DFT results

BaNa2Si2O6 (#4)
functional: r2SCAN meta-GGA
rigidity modulus: 30 GPa
E: 79 GPa

MnNiCuO4 (#91)
functional: r²SCAN+U
rigidity modulus: 66 GPa
E: 176 GPa

AgPd2 (#139)
functional: r2SCAN meta-GGA
rigidity modulus: 52 GPa
E: 139 GPa

BeCu2GeS4 (#82)
functional: r2SCAN meta-GGA
rigidity modulus: 45 GPa
E: 117 GPa

ZnLaSbO (#129)
functional: r²SCAN+rVV10
rigidity modulus: 29 GPa
E: 76 GPa

AlHg2CuS4 (#82)
functional: r2SCAN meta-GGA
rigidity modulus: 24 GPa
E: 64 GPa

Pd5S2 (#15)
functional: r2SCAN meta-GGA
rigidity modulus: 26 GPa
E: 74 GPa

melilite-type MgSr2Si2O7
functional: r²SCAN+rVV10
rigidity modulus: 49 GPa
E: 125 GPa